DFT results

| formula | space group | case | theory | result | experiment |
|---|---|---|---|---|---|
| alpha-SnO | P4/nmm | - | r²SCAN+D3(BJ) | lattice constant a 3.795 Å; lattice constant c 4.784 Å | a = 3.793 Å (litharge type (B10)) |
| TiNb$_{2}$Ru$_{3}$ | P4/mmm | - | r2SCAN | lattice constant a 3.069 Å; lattice constant c 9.740 Å | - |
| Sc$_{2}$Pt$_{3}$Al | R$\bar{3}$m | Hf at the Sc position (Hf$_{Sc}$), 12.5% Hf doping | r2SCAN | lattice constant a 5.394 Å; lattice constant c 12.06 Å; mean distance from the doped site to its 16 nearest neighbours 3.103 Å; change in volume per atom -0.055 % | - |
| ordered CuIn$_{0.5}$Ga$_{0.5}$SeTe | C2 | As at the Te position (As$_{Te}$), 25% As doping | r2SCAN | lattice constant a 8.183 Å; lattice constant b 11.81 Å; lattice constant c 5.837 Å; mean distance from the doped site to its 4 nearest neighbours 2.428 Å; change in volume per atom -3.258 % | - |
| ScRhAs | P31m | P at the As position (P$_{As}$) (next to 6 Rh and 3 Sc), substituted fraction x = 1/9 | PBEsol | lattice constant a 6.557 Å; lattice constant c 3.825 Å; mean distance from the doped site to its 9 nearest neighbours 2.516 Å; change in volume per atom -0.888 % | - |
| CaAgRhH$_{6}$ | F$\bar{4}$3m | - | r2SCAN | lattice constant a 7.012 Å | - |
| HfNbZn$_{2}$ | P4/mmm | Ta at the Hf position (Ta$_{Hf}$), substituted fraction x = 1/8 | r2SCAN | lattice constant a 4.122 Å; lattice constant c 3.913 Å; mean distance from the doped site to its 12 nearest neighbours 2.836 Å; change in volume per atom -0.732 % | - |
| chalcopyrite CuInS$_{2}$ | - | Bi at the Cu position (Bi$_{Cu}$), substituted fraction x = 1/8 | r2SCAN | lattice constant a 5.570 Å; lattice constant c 11.40 Å; mean distance from the doped site to its 4 nearest neighbours 2.790 Å; change in volume per atom 4.197 % | - |